Simulation summary

crystal	system	theory	remark	smallest bond length d(Ga–N) [Å]	longest Ga-N bond distance [Å]	gallium–oxygen bond distance to the adsorbate [Å]
bare GaN (10-10) substrate	surface Ga atom (bonded to 3 N, and to O of the adsorbate; 0.1 Å below the adsorbate-free surface's top heavy atom; one of 5 alike) beside reacted W(CO)6 (split into C6O5W (on Ga and N) and O (on Ga)), surface concentration Γ = 1.01 nm⁻²	r2SCAN+rVV10	other products may be lower	1.84	1.92	2.14